Computed values

| crystal | case | functional | remark | result |
|---|---|---|---|---|
| free-standing (011) slab of polar orthorhombic (Pca21) ZrO2 with 8 cation layers | polarization along the c axis, (1×2) surface cell, 1 O²⁻ added to the positive side and 1 removed from the negative side per 76 Å² | PBEsol on r²SCAN+rVV10 geometries | not checked against measurements; the bare film is only metastable | per-pair energy of adding charges to the surfaces of the bare film (negative means energetically favourable) -1.120 eV |
| free-standing (111) slab of polar orthorhombic (Pca21) HfO2 with 5 cation layers | polar axis [001], 45 Å² surface cell with 1 × (N substituted for O on the P+ surface, H⁺ adsorbed on the P− surface) | r²SCAN+rVV10 | not checked against measurements | reaction energy per pair of surface charges added to the bare film, consuming NH3 and releasing H2O (negative = favorable) 0.399 eV |
| freestanding (110)-oriented tetragonal Hf0.5Zr0.5O2 (P42/nmc) thin film with a thickness of 6 cation layers | alternating Hf/Zr planes, 2 F substituting for each of 2 O per 26 Å² per side, indexed to a 3.6 × 3.6 × 5.2 Å cell | one-shot HSE06 on r²SCAN+rVV10 orbitals and geometries | not checked against measurements; the bare film is only metastable; it may have no barrier to the lower form; only metastable | reaction energy ΔE_r of the pristine film with HF, releasing H2O, per O replaced by 2 F (negative if favourable) -2.599 eV; ionisation energy minus that of the adsorbate-free film (taken from the bulk valence band edge, mean of both sides) 0.16 eV |